DFT results

Compound & Space group & System & Method & Result \\
\hline
indium aluminum phosphide (InAlP$_2$) & No. 115 & Au$_{\mathrm{In}}$ defect & HSE06 & nearest-neighbour distance d$_{NN}$ of Au (neighbour: P), charge +1 2.43 angstrom; off-centre displacement of the Au atom at charge +1 0.02 angstrom; nearest-neighbour distance d$_{NN}$ of Au (neighbour: P), charge 0 2.46 angstrom; off-centre displacement of the Au atom at charge 0 0.01 angstrom; nearest-neighbour distance d$_{NN}$ of Au (neighbour: P), charge -1 2.44 angstrom; off-centre displacement of the Au atom at charge -1 0.02 angstrom \\
zinc-blende boron phosphide & - & Au$_{\mathrm{B}}$ defect & HSE06 & nearest-neighbour distance d$_{NN}$ of Au (neighbour: P), charge -1 2.22 angstrom; off-centre displacement of the Au atom at charge -1 0.12 angstrom \\